Computed values

formula  case  method  bond-breaking Cu···N distance [Å]  Mayer bond order of the breaking Cu–N bond  bond-breaking H···N distance [Å]  Mayer bond order of the breaking H–N bond  length of the developing copper–nitrogen bond [Å]  MBO(Cu···N) for the bond being formed
transition state of the gas-phase protolysis Cu(dmap)2 + (CH3)2NNH2 → Cu(CH3N(CH3)NH)(dmap) + Hdmap  doublet path; Hdmap: 1-dimethylamino-2-propanol, dmap: 1-dimethylamino-2-propoxide  ωB97X-D3(BJ)  2.08  0.57  1.21  0.56  2.02  0.60